Simulation summary

a-SiO₂, one CO molecule, energetically preferred site in one glass model, centered 3.07 Å from the nearest atom of the unperturbed network, closest approach C–O at 3.04 Å, guest at rest
functional: r²SCAN+rVV10
remark: a learned potential made the glass
highest harmonic vibrational wavenumber of the guest in the rigid glass: 2180 cm^-1
2nd highest harmonic frequency of the guest (host atoms fixed): 130 cm^-1
3rd highest harmonic frequency of the guest (host atoms fixed): 100 cm^-1
harmonic vibrational frequency of the guest's 4th highest mode with the glass atoms frozen: 80 cm^-1
harmonic vibrational frequency of the guest's 5th highest mode with the glass atoms frozen: 50 cm^-1
harmonic vibrational frequency of the guest's 6th highest mode with the glass atoms frozen: 40 cm^-1